We ran DFT (r2SCAN) on TlAg2PdF8 (Cmmm) and found that its electron effective mass m* is 1.20 mₑ.
When SrAg2P4O12 (P4/nbm) is calculated with DFT (r2SCAN), the electron effective mass m* is 0.50 mₑ.
When TiSnF6 (P2/c) is calculated with r2SCAN+rVV10, the electron effective mass m* is 4.80 mₑ.
When ordered Rb0.5Li1.5S (C2/m) is calculated with DFT (r2SCAN), the electron effective mass m* is 0.41 mₑ.
When Li2BiIO6 (R-3) is calculated with DFT (r2SCAN), the electron effective mass m* is 0.77 mₑ.
When ordered Sn0.75Ge0.25Se (Pm) is calculated with r2SCAN+rVV10, the electron effective mass m* is 0.29 mₑ.
We ran r2SCAN+rVV10 on C12H12FeN10O2 (P21/c) and found that its electron effective mass m* is 5.50 mₑ.
We ran r2SCAN+rVV10 on TlBaSeBr (R-3m) and found that its electron effective mass m* is 1.10 mₑ.
We ran r2SCAN+rVV10 on Cs2NaYSb2 (Ibam) and found that its electron effective mass m* is 1.10 mₑ.
We ran DFT (r2SCAN) on calcite-type cadmium(II) carbonate and found that its electron effective mass m* is 0.59 mₑ.
When Tl2PbOsO6 (R-3) is calculated with DFT (r2SCAN), the electron effective mass m* is 1.10 mₑ.
When Na2YPuO6 (R3) is calculated with DFT (r2SCAN), the electron effective mass m* is 8.30 mₑ.
We ran DFT (r2SCAN) on Na4Sc3AsS8 (R-3m) and found that its electron effective mass m* is 1.10 mₑ.
We ran r2SCAN+rVV10 on Cs2Si2Se5 (C2/c) and found that its electron effective mass m* is 0.79 mₑ.
We ran r2SCAN+U on Cu2AlCrO4 (P-3m1) and found that its electron effective mass m* is 1.50 mₑ.
We ran r2SCAN+U on BaMnO(BO3) (Pnma) and found that its electron effective mass m* is 5.70 mₑ.